Computed values

crystal, symmetry, system, functional, remark, result
AlMn₄V₃, Im3̄m, -, DFT (r2SCAN), -, volume per atom 13.5 Å3/atom
In₃₁MnO₃₂, I4mm, -, HSEsol, the magnetic order is undecided, magnetic moment per atom 0.06 Bohr magnetons per atom
NbSn₁₁Sr₄O₁₆, P1, -, DFT (r2SCAN), -, "maximum local magnetic moment 0.24 Bohr magnetons; magnetization 0.00 T; lowest energy among non-FM spin configurations, referenced to FM -13.4 meV per magnetic atom"
Ti3Co2, P4/mmm, -, DFT (r2SCAN), -, modulus of elasticity in shear 78 GPa; tensile modulus 199 GPa
IrMn₃Nb₂, P6₃/mmc, (101̄0)-oriented surface, DFT (r2SCAN), -, electron work function 4.02 eV
YTh3As4, Pm-3m, -, DFT (r2SCAN), -, bulk modulus K 101 GPa
MnLi₂F₄, C2/c, -, r²SCAN+U, -, bulk modulus K 47 GPa
PtTl, P63/mmc, -, DFT (r2SCAN), -, density ρ 15.23 g/cm3; signed distance to the hull of all other phases (positive above) -44 meV per atom; E_coh 4.05 eV atom⁻¹; N(E_F) 0.30 per eV per atom
Rh₇Tm₄Ge₆, Im3̄m, (100)-oriented surface, DFT (r2SCAN), -, surface energy σ 1.88 J/m^2
ZnPd₁₅Th₄, P4/mmm, Cuᵢ, DFT (r2SCAN), -, volume occupied by a single inserted Cu atom 17.9 Å³; change in the cell's net magnetic moment due to a single copper interstitial 0.00 Bohr magnetons
BiRbCl₄, Cmc2₁, -, r²SCAN+rVV10, -, magnetic moment per atom 0.00 Bohr magnetons per atom
Y3AlN, Pm-3m, (100) surface, DFT (r2SCAN), "on the Y2N side of (100), with the saddle 0.03 eV below the gas", r2SCAN E_act for surface dissociation of H₂ (gas-phase initial state) 0 eV